Computed values

formula	symmetry	system	theory	density of states within about 0.2 eV of the Fermi level [states/eV per atom]
Ca2Fe2Ge2N	C2/m, monoclinic	(010) slab, 7.9 Å film	WC	0.766
Sc3ZnAl2	P4/mmm, tetragonal	-	vdW-DF3-opt2	0.543